DFT results

rhombohedral AsIn₅Sb₄ (R3̄m, rhombohedral), pressure: 6 GPa
functional: TM
density of states within about 0.2 eV of the Fermi level: 0.570 states/eV per atom

tetragonal Ag₃BiSe₄ (I4̄2m, tetragonal)
functional: WC
density of states within about 0.2 eV of the Fermi level: 0.587 states/eV per atom

Sc2PAs (P63/mmc)
functional: HSE06
density of states within about 0.2 eV of the Fermi level: 0.099 states/eV per atom
shear modulus (Hill average): 67.30 GPa
Young's modulus (Hill average): 164.3 GPa
elastic constant C11: 172.6 GPa
elastic constant C12: 54.06 GPa
elastic constant C13: 59.03 GPa

hexagonal Mg₅Na (P6/mmm, hexagonal)
functional: HSE06
density of states within about 0.2 eV of the Fermi level: 0.335 states/eV per atom
shear modulus (Hill average): 19.55 GPa
Young's modulus (Hill average): 46.94 GPa
elastic constant C11: 50.27 GPa
elastic constant C12: 13.29 GPa
elastic constant C13: 10.00 GPa

monoclinic AgCu₇ (P2/m, monoclinic)
functional: r2SCAN
density of states within about 0.2 eV of the Fermi level: 0.263 states/eV per atom

hexagonal CoLa (P6₃/mmc, hexagonal), biaxially strained by -1% in the (0001) plane
functional: r2SCAN
density of states within about 0.2 eV of the Fermi level: 0.583 states/eV per atom
mean Fermi velocity: 4.468 10⁵ m/s
spin polarisation near the Fermi level: 16.25 %
largest spin moment on one atom: 1.169 μB

monoclinic CuPdZn₄ (C2/m, monoclinic)
functional: PBEsol
density of states within about 0.2 eV of the Fermi level: 0.278 states/eV per atom

tetragonal BiNi₃ (I4/mmm, tetragonal)
functional: rVV10
density of states within about 0.2 eV of the Fermi level: 0.855 states/eV per atom
mean Fermi velocity: 3.391 10⁵ m/s

orthorhombic IrMnRhV (Pmmm, orthorhombic), (001)-plane biaxial strain: +4.5%, cell clamped out of plane
functional: v2-sregTM
remark: doubtful
density of states within about 0.2 eV of the Fermi level: 0.976 states/eV per atom
mean Fermi velocity: 3.501 10⁵ m/s
spin polarisation near the Fermi level: -33.38 %
largest spin moment on one atom: 2.853 μB

hexagonal FePbTi (P6₃/mmc, hexagonal)
functional: PBEsol+SOC
remark: not the ground state
density of states within about 0.2 eV of the Fermi level: 1.237 states/eV per atom
largest orbital moment on one atom, in size: 0.096 μB

monoclinic ReSSe₅Ti₂ (Cm, monoclinic)
functional: vdW-DF
density of states within about 0.2 eV of the Fermi level: 0.851 states/eV per atom

tetragonal Co₆CuTa (P4/mmm, tetragonal), +3% axial strain in the [001] direction
functional: rMS-RPBEl
density of states within about 0.2 eV of the Fermi level: 0.626 states/eV per atom
spin polarisation near the Fermi level: -81.39 %
largest spin moment on one atom: 1.706 μB

cubic Mg₂OSc₆ (Fm3̄m, cubic), (001)-plane biaxial strain: -3.6%, cell clamped out of plane
functional: PBEsol
density of states within about 0.2 eV of the Fermi level: 1.062 states/eV per atom
energy relative to the unstrained cell: 28.37 meV/atom
mean in-plane stress, positive in tension: -6.483 GPa

rhombohedral AlIn₂NiO₆ (R3, rhombohedral)
functional: AM05
density of states within about 0.2 eV of the Fermi level: 0.389 states/eV per atom
spin polarisation near the Fermi level: 99.96 %
largest spin moment on one atom: 0.737 μB

monoclinic Al₂Co₃Ru (Cm, monoclinic), keeping the Co₃NiAl₂ lattice
functional: PBEsol
density of states within about 0.2 eV of the Fermi level: 1.135 states/eV per atom
spin polarisation near the Fermi level: -11.48 %
largest spin moment on one atom: 0.394 μB

TiCo2Al2 (R3m), -3% uniaxial strain along [0001], other dimensions held
functional: PBEsol
density of states within about 0.2 eV of the Fermi level: 0.974 states/eV per atom
spin polarisation near the Fermi level: -18.15 %
largest spin moment on one atom: 0.627 μB
energy relative to the unstrained cell: 11.74 meV/atom
uniaxial stress, positive in tension: -9.596 GPa